Simulation summary

Calculations on a free-standing (001) film of 6 cation layers cut from brookite (Pbca) TiO2 (indexed on a 9.2 × 5.4 × 5.1 Å cell, at -2% biaxial strain, bare) with r²SCAN+rVV10 (remark: not checked against measurements) yield a surface energy (mean of both faces, relative to the equally strained crystal) of 1.4 J/m2 and a magnitude of the difference between its faces' vacuum levels of 0.00 eV.
With r²SCAN+rVV10, we obtain for a free-standing HfO₂ slab (parent phase: non-polar orthorhombic Pbcn, orientation: (100), cation layers: 6) (indexing cell 4.9 × 5.7 × 5.2 Å, biaxial strain: -1.5%, adsorbates: none) (remark: not checked against measurements) a surface energy (mean of both faces, relative to the equally strained crystal) of 2.5 J/m2, an energy relative to the bulk monoclinic (P21/c) phase without strain of 873.0 meV per cation, an energy of the equally strained crystal that it was cut from relative to the bulk monoclinic (P21/c) phase without strain of 129.4 meV per cation and a magnitude of the difference between its faces' vacuum levels of 0.00 eV.
With optB88-vdW//rev-vdW-DF2, we obtain for NiSi(201) [Pnma] (outer planes as cut: Si/Si/Ni/Si at depths of 0.0/0.3/0.6/0.8 Å, axes: 5.2 × 3.4 × 5.6 Å) (remark: not checked against measurements) a surface energy (at mid-range chemical potentials) of 2.0 J/m2.
Calculations on an m-Hf₀.₅Zr₀.₅O₂ (100) slab in vacuum (P21/c, 6 cation layers) (alternate-plane Hf/Zr ordering, 1×2 lateral supercell, bare surfaces) with LDA on r²SCAN+rVV10 geometries (remark: not checked against measurements) yield a surface energy (mean of both faces) of 1.9 J/m2, an energy relative to the bulk monoclinic (P21/c) phase of 547.3 meV per cation and a magnitude of the difference between its faces' vacuum levels of 0.00 eV.
Calculations on a free-standing (010) film of 12 cation layers cut from monoclinic (P21/c) ZrO2 (bare) with r²SCAN on r²SCAN+rVV10 geometries (remark: not checked against measurements) yield a surface energy (mean of both faces) of 1.4 J/m2, an energy relative to the bulk monoclinic (P21/c) phase of 196.5 meV per cation and a magnitude of the difference between its faces' vacuum levels of 0.00 eV.
Calculations on AlNi(320) [Pm3̄m] (miscut from (110), not reconstructed, second most favorable edge in PBEsol at the middle of the chemical potential range, most undercoordinated atom Ni with 8 neighbors, 0.5 Al atoms per period short of the bulk-plus-terrace count) with r²SCAN+rVV10 on rescaled PBEsol geometries (remark: not checked against measurements) yield a surface energy (chemical potentials midway between the pure elements' limits) of 2.5 J/m2.
Calculations on a free-standing (110) film of 11 cation layers cut from zinc blende (F-43m) GaN (indices defined for lattice constants 4.5, 4.5, 4.5 Å, nothing adsorbed) with r²SCAN+rVV10 (remark: not checked against measurements) yield a surface energy (mean of both faces) of 2.3 J/m2, an energy relative to the bulk wurtzite (P63mc) phase of 380.7 meV per cation, an energy of the crystal that it was cut from relative to the bulk wurtzite (P63mc) phase of 13.6 meV per cation and a magnitude of the difference between its faces' vacuum levels of 0.00 eV.
With rev-vdW-DF2, we obtain for Si₂W(101) [I4/mmm] (outer planes as cut: W/Si/Si/W at depths of 0.0/1.0/2.0/3.0 Å, axes: 3.2 × 3.2 × 7.9 Å) (remark: not checked against measurements) a surface energy (at mid-range chemical potentials) of 4.2 J/m2, a surface energy (Si-poor limit) of 3.9 J/m2 and a surface energy (Si-rich limit) of 4.4 J/m2.
Calculations on a (112̄0) slab in vacuum with 10 cation layers cleaved from bulk wurtzite ZnO (space group P6_3mc) (NH substituted for O on both faces, 1 per face per 29 Å² cell) with PBEsol on r²SCAN+rVV10 geometries (remark: not checked against measurements) yield a surface energy (mean of both faces, relative to the crystal and free NH3 and H2O at 0 K) of 1.2 J/m2, an energy relative to the bulk wurtzite (P63mc) phase and free NH3 and H2O at 0 K of 213.3 meV per cation and an energy change from the bare film (per O replaced by NH, taking up NH3 and giving off H2O, negative if favorable) of 0.232 eV.
With rev-vdW-DF2, we obtain for NbSi₂(101̄2) [P6₄22] (outer planes as cut: NbSi/Nb/NbSi/Si at depths of 0.0/0.5/0.9/1.3 Å) (remark: not checked against measurements) a surface energy (at mid-range chemical potentials) of 3.0 J/m2, a surface energy (Si-poor limit) of 2.9 J/m2 and a surface energy (Si-rich limit) of 3.1 J/m2.
With optB88-vdW//rev-vdW-DF2, we obtain for the (10-12) surface of Ni2Al3 [P-3m1] (outer planes as cut: Al/AlNi/AlNi/Al at depths of 0.0/0.7/1.3/2.0 Å, axes: 4.0 × 4.0 × 4.9 Å) (remark: not checked against measurements) a surface energy (at mid-range chemical potentials) of 1.9 J/m2.
Calculations on Ni₂Si(102) [Pnma] (outer planes as cut: Si/Ni/Ni/Ni2 at depths of 0.0/0.2/0.7/1.1 Å, axes: 5.0 × 3.7 × 7.0 Å) with RPBE//rev-vdW-DF2 (remark: not checked against measurements) yield a surface energy (at mid-range chemical potentials) of 2.0 J/m2.
Calculations on the (132) surface of NiSi2 (fluorite structure, unreconstructed, terrace ending in a whole Si-Ni-Si layer, vicinal to (111), lowest-energy edge termination in PBEsol at midway chemical potentials, whose least coordinated atom is Si with 5 neighbours, stoichiometric) with r²SCAN+rVV10 on rescaled PBEsol geometries (remark: not checked against measurements) yield a surface energy of 1.6 J/m2.
With r²SCAN on r²SCAN+rVV10 geometries, we obtain for a free-standing (100) film of 6 cation layers cut from θ (C2/m) Al2O3 (indexed on a 11.8 × 2.9 × 5.6 Å cell, 2×1 cell, with 5 H2O taken up on each face per 33 Å² cell) (remark: the same calculation in r2SCAN+rVV10 missed its lab check) a surface energy (mean of both faces, relative to the crystal and free H2O at 0 K) of -1.0 J/m2 and an energy change from the bare film (per H2O taken up, negative if favorable) of -0.721 eV.
Calculations on a free-standing (110) film of 7 cation layers cut from zinc blende (F-43m) AlN (indexed on a 4.4 × 4.4 × 4.4 Å cell, bare) with r²SCAN+rVV10 (remark: not checked against measurements) yield a surface energy (mean of both faces) of 2.7 J/m2, an energy relative to the bulk wurtzite (P63mc) phase of 707.0 meV per cation, an energy of the crystal that it was cut from relative to the bulk wurtzite (P63mc) phase of 47.6 meV per cation and a magnitude of the difference between its faces' vacuum levels of 0.00 eV.